DFT results

SevenNet-0 (machine-learned potential) gives NiSb2 (Pa-3) a longitudinal speed of sound in a polycrystal of 3.848 km/s, a transverse speed of sound in a polycrystal of 1.472 km/s and an elastic Debye temperature of 180.0 K.
DFT (LDA) predicts that cubic antiperovskite Ca$_{3}$GeO has a longitudinal speed of sound in a polycrystal of 6.447 km/s, a transverse speed of sound in a polycrystal of 4.026 km/s and an elastic Debye temperature of 490.2 K.
PET-OMat-S (machine-learned potential) gives monoclinic Sn$_{2}$Si$_{3}$Ge$_{2}$C (Pm) a longitudinal speed of sound in a polycrystal of 5.062 km/s, a transverse speed of sound in a polycrystal of 2.824 km/s and an elastic Debye temperature of 335.4 K.
DFT-PBEsol predicts that tetragonal MnFeAl (I4mm) has a longitudinal speed of sound in a polycrystal of 6.832 km/s, a transverse speed of sound in a polycrystal of 3.741 km/s and an elastic Debye temperature of 556.1 K.
MACE-MPA-0 (machine-learned potential) predicts that cubic La$_{3}$AlO (Pm$\bar{3}$m) has a longitudinal speed of sound in a polycrystal of 4.449 km/s, a transverse speed of sound in a polycrystal of 2.492 km/s and an elastic Debye temperature of 280.9 K.
SevenNet-0 (machine-learned potential) predicts that cubic RuFeRhGa (F$\bar{4}$3m) has a longitudinal speed of sound in a polycrystal of 4.840 km/s, a transverse speed of sound in a polycrystal of 1.527 km/s and an elastic Debye temperature of 216.5 K.
DFT-PBEsol predicts that orthorhombic Rb$_{2}$Ag$_{2}$CdHgSe$_{4}$ (C222) has a longitudinal speed of sound in a polycrystal of 2.618 km/s, a transverse speed of sound in a polycrystal of 1.345 km/s and an elastic Debye temperature of 150.5 K.
DFT-r2SCAN gives MgPo (F-43m) a longitudinal speed of sound in a polycrystal of 3.007 km/s, a transverse speed of sound in a polycrystal of 1.477 km/s and an elastic Debye temperature of 148.4 K.
DFT-PBEsol gives monoclinic Sr$_{2}$Ni$_{2}$Pd$_{4}$Sn (C2) a longitudinal speed of sound in a polycrystal of 4.132 km/s, a transverse speed of sound in a polycrystal of 1.923 km/s and an elastic Debye temperature of 243.6 K.
DFT-PBEsol predicts that spinel CdAl$_{2}$O$_{4}$ (Fd$\bar{3}$m) has a longitudinal speed of sound in a polycrystal of 7.325 km/s, a transverse speed of sound in a polycrystal of 3.650 km/s and an elastic Debye temperature of 556.7 K.
MACE-MPA-0 (machine-learned potential) gives cubic Ba$_{2}$ZrTaO$_{6}$ (Fm$\bar{3}$m) a longitudinal speed of sound in a polycrystal of 5.850 km/s, a transverse speed of sound in a polycrystal of 3.222 km/s and an elastic Debye temperature of 435.8 K.
PET-OMAD-S (machine-learned potential) predicts that monoclinic AlIn$_{5}$P$_{2}$As$_{3}$Sb (Pm) has a longitudinal speed of sound in a polycrystal of 4.179 km/s, a transverse speed of sound in a polycrystal of 2.230 km/s and an elastic Debye temperature of 246.7 K.
WC gives monoclinic AlGaSeSTe (Cc) a longitudinal speed of sound in a polycrystal of 3.435 km/s, a transverse speed of sound in a polycrystal of 2.074 km/s and an elastic Debye temperature of 228.8 K.
DFT-PBEsol gives cubic LiTaCoAl (F$\bar{4}$3m) a longitudinal speed of sound in a polycrystal of 5.900 km/s, a transverse speed of sound in a polycrystal of 3.509 km/s and an elastic Debye temperature of 495.4 K.
DFT-PBEsol gives orthorhombic BaAg$_{2}$VS$_{4}$ (I222) a longitudinal speed of sound in a polycrystal of 3.583 km/s, a transverse speed of sound in a polycrystal of 1.608 km/s and an elastic Debye temperature of 191.7 K.
SevenNet-l3i5 (machine-learned potential) gives cubic Ti$_{6}$Sn$_{2}$O (Fm$\bar{3}$m) (remark: doubtful: the cell is unstable against strain in DFT) a longitudinal speed of sound in a polycrystal of 5.349 km/s, a transverse speed of sound in a polycrystal of 2.500 km/s and an elastic Debye temperature of 331.2 K.
DFT-PBEsol predicts that monoclinic Ba$_{3}$SrCu$_{2}$As$_{2}$O$_{2}$ (Pm) has a longitudinal speed of sound in a polycrystal of 4.024 km/s, a transverse speed of sound in a polycrystal of 2.263 km/s and an elastic Debye temperature of 263.7 K.
DFT-PBEsol predicts that RhCo4Pt3 (C2/m) has a longitudinal speed of sound in a polycrystal of 5.205 km/s, a transverse speed of sound in a polycrystal of 2.745 km/s and an elastic Debye temperature of 390.3 K.
DFT-PBEsol gives rhombohedral CsKIn$_{2}$F$_{6}$ (R3) a longitudinal speed of sound in a polycrystal of 3.293 km/s, a transverse speed of sound in a polycrystal of 1.503 km/s and an elastic Debye temperature of 187.7 K.
PET-OMat-S (machine-learned potential) gives monoclinic In$_{5}$GaAl$_{4}$P$_{6}$Sb$_{4}$ (Cm) a longitudinal speed of sound in a polycrystal of 4.531 km/s, a transverse speed of sound in a polycrystal of 2.491 km/s and an elastic Debye temperature of 275.1 K.
DFT-PBEsol predicts that monoclinic NaLa$_{2}$TlSeS$_{3}$ (Pm) has a longitudinal speed of sound in a polycrystal of 3.698 km/s, a transverse speed of sound in a polycrystal of 2.045 km/s and an elastic Debye temperature of 224.6 K.
DFT-PBEsol gives orthorhombic Ni$_{5}$Au (Cmmm) a longitudinal speed of sound in a polycrystal of 5.287 km/s, a transverse speed of sound in a polycrystal of 2.686 km/s and an elastic Debye temperature of 396.8 K.
PET-OMat-S+D3(BJ) (machine-learned potential) predicts that triclinic AlGa$_{4}$N$_{3}$As$_{2}$ (P1) has a longitudinal speed of sound in a polycrystal of 6.146 km/s, a transverse speed of sound in a polycrystal of 3.560 km/s and an elastic Debye temperature of 477.1 K.
PET-MAD-S 1.6 (machine-learned potential) gives monoclinic SnGeSi$_{4}$C$_{4}$ (Cm) a longitudinal speed of sound in a polycrystal of 8.502 km/s, a transverse speed of sound in a polycrystal of 5.178 km/s and an elastic Debye temperature of 723.3 K.
DFT-PBEsol predicts that In2GaAl2As5 (Imm2) has a longitudinal speed of sound in a polycrystal of 4.745 km/s, a transverse speed of sound in a polycrystal of 2.638 km/s and an elastic Debye temperature of 300.0 K.
DFT-r2SCAN predicts that Ni3Pt3Al2 (Fmmm) has a longitudinal speed of sound in a polycrystal of 5.289 km/s, a transverse speed of sound in a polycrystal of 2.880 km/s and an elastic Debye temperature of 406.7 K.
PET-MAD-S 1.6 (machine-learned potential) gives monoclinic In$_{4}$Al$_{4}$N$_{2}$As$_{3}$P$_{3}$ (Cm) a longitudinal speed of sound in a polycrystal of 5.297 km/s, a transverse speed of sound in a polycrystal of 2.873 km/s and an elastic Debye temperature of 346.3 K.
DFT-r2SCAN predicts that monoclinic Sn$_{2}$GeTe$_{3}$Se (Cm) has a longitudinal speed of sound in a polycrystal of 3.055 km/s, a transverse speed of sound in a polycrystal of 1.596 km/s and an elastic Debye temperature of 170.1 K.
MACE-MPA-0 (machine-learned potential) gives cubic V$_{6}$CrGa (Pm$\bar{3}$) a longitudinal speed of sound in a polycrystal of 5.297 km/s, a transverse speed of sound in a polycrystal of 2.794 km/s and an elastic Debye temperature of 394.2 K.
DFT-PBEsol gives trigonal Zn$_{3}$SiGe$_{2}$C$_{3}$S$_{3}$ (P31m) a longitudinal speed of sound in a polycrystal of 6.914 km/s, a transverse speed of sound in a polycrystal of 4.041 km/s and an elastic Debye temperature of 546.3 K.
DFT-PBEsol predicts that orthorhombic Cs$_{2}$AsPS$_{6}$ (Imm2) has a longitudinal speed of sound in a polycrystal of 2.208 km/s, a transverse speed of sound in a polycrystal of 1.220 km/s and an elastic Debye temperature of 130.3 K.
DFT-PBEsol gives tetragonal Mn$_{3}$Ni (I4/mmm) (remark: doubtful) a longitudinal speed of sound in a polycrystal of 6.563 km/s, a transverse speed of sound in a polycrystal of 3.959 km/s and an elastic Debye temperature of 594.4 K.